## surface reaction SiF3I* → SiF3* + I* on the Si-terminated MnP-type RhSi(011) surface (axes b < a < c)
RPBE//rev-vdW-DF2 results
energy of the transition state relative to the gas-phase reactant: 1.01 eV

## aqueous conversion of [Ga(C2H8N2)2(H2O)2]³⁺ (octahedral, singlet, ligand bound by 4 amine N) to [Ga(C2H8N2)(C2H9N2)(OH)(H2O)2]³⁺ (octahedral, singlet, ligand bound by 3 amine N, protonated at amine N), balanced by liquid water; ligand, in any protonation state: ethylenediamine
ωB97M-V/SMD//B3LYP-D4 with 12 explicit outer waters and a learned potential's vibrations results
remark: not checked against measurements; unsure by about 10 kJ/mol
standard Gibbs energy change at 25 °C: 4.0 kJ/mol

## F-43m GaAs host with zinc incorporated at 3.7% of the gallium lattice positions (8.1×10²⁰ cm⁻³), periodically doped with neutral impurities, r2SCAN cell parameters from before doping, excluding SOC
DFT (r2SCAN) results
remark: the same calculation in HSE06 missed its lab check
theoretical change in the band gap (undoped host with as many holes in jellium): 0.007 eV
rise of the absorption edge (undoped host with as many holes in jellium): 0.477 eV
optical effective mass (undoped host with as many holes in jellium): 0.415 m_e
unscreened plasma energy (undoped host with as many holes in jellium): 1.64 eV

## gas-phase reaction InMe2(NHiPr) → InHMe2 + HN=CMe2
ωB97M(2)//PBE0-D3(BJ) results
remark: not checked against measurements
reaction enthalpy at 298 K: 101.4 kJ/mol

## amorphous Ta2O5 with 4.7 OH per nm², H2 adsorbed on a full inhibitor layer of butylphosphonic acid (bound by BuPO3H2 + OH* → PC4H10O3* + H2O; 4.7 per nm²), 1.27 nm² cell
transition-state theory on rev-vdW-DF2//r2SCAN+rVV10 results
remark: r2SCAN+rVV10 missed its lab check on layers' densities and losses; one patch of a glass that a learned potential made; the reference surface relaxed to a lower form; the slab has a lower form
Arrhenius activation energy of molecular desorption (250 °C): 0.05 eV
log10 of the rate constant of molecular desorption in s⁻¹ (150 °C): 12.8
log10 of the rate constant of molecular desorption in s⁻¹ (250 °C): 12.9
log10 of the rate constant of molecular desorption in s⁻¹ (350 °C): 13.0
log10 of the rate constant of molecular desorption in s⁻¹ (450 °C): 13.0

## ZrCo2Si2 (space group I4/mmm)
r2SCAN + Boltzmann transport results
remark: this method missed its lab check
electron mean free path at 295 K, as ρλ over the phonon-limited resistivity (along a): 9.66 nm
electron mean free path at 295 K, as ρλ over the phonon-limited resistivity (along c): 11.7 nm
current-weighted electron mean free path at 295 K (along a): 11.0 nm
current-weighted electron mean free path at 295 K (along c): 12.3 nm

## low-density a-InGaZnO4 (ρ = 5.24 g/cm³), O atom (bonded to 2 Ga and 1 Zn; 2.72 Å from the defect) at an O vacancy holding one H (charge +1; as H on metal; the missing O was bonded to 2 Ga and 1 Zn; nearest metals Ga at 1.7 Å, Ga at 1.8 Å, Zn at 3.4 Å, Ga at 3.9 Å and In at 3.9 Å)
LAK on r2SCAN geometries results
remark: such values missed their lab check; a learned potential made the glass
quadrupole coupling C_Q of ¹⁷O: 4.34 MHz

## gaseous SnCl2(NHMe2), name: dichloro(dimethylamine)tin
ωB97M-V//ωB97X-D3(BJ) results
remark: not checked against measurements
vertical ionization energy: 8.96 eV
adiabatic ionization energy: 8.48 eV
adiabatic electron affinity: 0.75 eV
anion vertical detachment energy: 2.10 eV

## Al2O3 on cation-terminated In0.5Ga0.5As(001), O atom (bonded to 3 Al at 1.75 to 1.87 Å; 1.4 Å into the amorphous Al2O3 from the interface) in a stack
HSE06 ΔSCF results
remark: atoms' shifts narrowly missed their lab check; one small model of the interface; the alloy is an ordered stand-in
core-level O 1s binding-energy shift (relative to the mean line inside the amorphous Al2O3): -0.69 eV

## La/Mo co-substituted rutile TiO2 (2 La and 1 Mo per 8 f.u., each replacing one Ti), lowest-energy arrangement identified, zero stress, space group P1, ideal rutile cell setting with a ≤ b
DFT (LDA) results
remark: the same calculation in PBEsol on the r2SCAN+rVV10 structure missed its lab check; the rutile cell is partly reconstructed
optical permittivity along a: 5.28
optical permittivity along b: 5.16
optical permittivity along c: 5.57

## amorphous HfO2 with 6.7×10¹⁴ OH/cm², reaction O-[C6H11]* + Hf(NMe2)4 → O-Hf(NMe2)3* + [C6H11]NMe2 (Hf(NMe2)4 = tetrakis(dimethylamido)hafnium) at a full inhibitor layer of 3-hexyne (bound by hexyne + H* → C6H11*; 2.5 per nm²), 1.19 nm² supercell, gas pressure 10 Pa
transition-state theory on rev-vdW-DF2//r2SCAN+rVV10 results
remark: not checked against measurements; an unconfirmed saddle; one patch of a glass that a learned potential made; the separated products may be too high; with estimated vibrations
log10 of the net rate per site in s⁻¹, ignoring competing reactions (150 °C): -17.6
log10 of the net rate per site in s⁻¹, ignoring competing reactions (250 °C): -15.5
log10 of the net rate per site in s⁻¹, ignoring competing reactions (350 °C): -14.0

## cerium-doped HfO2 in the polar Pca2_1 phase, Ce on 9.38% of cation sites, 0 GPa, one Hf29Ce3O64 quasirandom supercell, spatially uniform +P to −P switching, cross-plane oxygen motion through Pbcm
DFT-PBEsol results
remark: not checked against measurements
switching barrier: 163.5 meV per formula unit
energy of the reversed state relative to the start, with the dopants left in place: -0.2 meV per formula unit
spontaneous polarization (half the charge switched along c): 70.5 μC/cm²